DFT results

With r²SCAN+rVV10, we obtain for Tl2CaPaS4 in P2/m a principal EFG component V_zz at the Ca site of 1.10 ×10²¹ V/m², a (V_xx − V_yy)/V_zz at the Ca site of 0.28, an abs(C_Q) for Ca of 1.09 MHz and a highest zero-field quadrupole resonance frequency of the Ca nuclei of 0.231 MHz.
With r²SCAN, we obtain for AcScUO6 in P-31c a V/N of 15.8 Å3/atom.
With r²SCAN + SOC, we obtain for Ag3VS4 in Pmn21 a r2SCAN+SOC band gap of 0.81 eV.
Calculations on LaRhCuAl5 in Imm2 with r²SCAN yield a Cu 3d PDOS per atom integrated over occupied states of 9.7, a centroid of the occupied Cu 3d PDOS (E_F = 0) of -4.14 eV, an Al 3p PDOS per atom integrated over occupied states of 2.1 and a centroid of the occupied Al 3p PDOS (E_F = 0) of -3.51 eV.
Calculations on YZn6Ga2 in P4/mmm with r²SCAN yield a σ_abs/V for a small spherical nanoparticle in water at λ = 400–700 nm of 11 μm²/μm³ and a σ_abs/V for a small spherical nanoparticle in water at λ = 700–1350 nm of 3.0 μm²/μm³.
With r²SCAN, we obtain for Cm2O2(CN2) in P-3m1 a hole effective mass m_h* in the (001) plane of 3.4 m0 and an effective hole mass along the crystallographic c axis of 4.6 m0.
Calculations on Sr2PdPtN2 in Pmmm with r²SCAN yield an interband contribution to ε_2 at 0.5 eV of 22, an interband contribution to ε_2 at 0.75 eV of 15, an interband contribution to ε_2 at 1 eV of 4.3, an interband contribution to ε_2 at 1.25 eV of 2.7, an interband contribution to ε_2 at 1.5 eV of 2.8 and an interband contribution to ε_2 at 2 eV of 3.1.
Calculations on Sb3SBr7 in Cm with r²SCAN+rVV10 yield a calculated band gap E_g of 2.05 eV.